crystal	symmetry	case	theory	remark	conduction-band effective mass [m_e]
C2As2F12N2Te4	P21/c	0.5 GPa	rVV10	-	1.65
PbSnLa4O10	P2/m	-	DFT (r2SCAN)	-	0.47
pretulite (ScPO4)	-	-	DFT (r2SCAN)	doubtful	2.79
CdKRbO2	I4mm	+3% biaxial strain parallel to (001), zero out-of-plane strain	mBEEF	-	0.70